formula	symmetry	system	functional	remark	result
isolated system of one neutral vanadium atom and one neutral zirconium atom	-	spin treatment: unrestricted, state: lowest found	scalar-relativistic CCSD(T)	unlike r2SCAN's	difference between the numbers of majority- and minority-spin electrons at 1.6 Å 3
B2 NiAl	Pm-3m	S on Ni's site	r2SCAN meta-GGA	not checked against measurements	elastic dipole P, with Pij = P δij (positive for expansion of the host) 7.5 eV